Computed values

Experiment gives In2CdSe4 (P-42m) an electron mass of 0.15 m_e (α, 300 K, thermoelectric power). r2SCAN+rVV10 gives alpha-In2CdSe4 an electron effective mass m* of 0.16 m₀.